Computed values

Formula  Symmetry  Case  Method  Remark  Surface energy [J/m²]
titanium chromium silicide (TiCrSi2)  Imm2, orthorhombic  (1 0 0) facet, film thickness 7.4 Å  GGA-PBEsol  doubtful  2.2
CaYAsS  P4/mmm, tetragonal  (1 1 0) facet, film thickness 11.4 Å  revPBE  doubtful: it includes the strain energy of another functional's geometry  0.5
Ga3PAsSb  P3m1, trigonal  (11-20) facet, film thickness 4.1 Å  optB88-vdW  doubtful: it includes the strain energy of another functional's geometry  0.5
intermetallic CuPt  P4/mmm, tetragonal  (1 1 0) facet, film thickness 9.8 Å  MEAM (force field)  -  2.0
intermetallic PtAl  P4/mmm, tetragonal  (1 0 1) facet, film thickness 12.8 Å  PET-OMat-S (machine-learned potential)  -  1.0
orthorhombic perovskite calcium titanium trioxide  -  (0 0 1) facet, film thickness 8.0 Å  GGA-PBEsol  -  1.1
tungsten molybdenum silicide (W2MoSi6)  C222, orthorhombic  (0 0 1) facet, film thickness 19.9 Å  RPBE  doubtful: it includes the strain energy of another functional's geometry  1.8
In2NAs  R3m  (11-20) surface, 3.9 Å film  LDA  doubtful: it includes the strain energy of another functional's geometry  0.5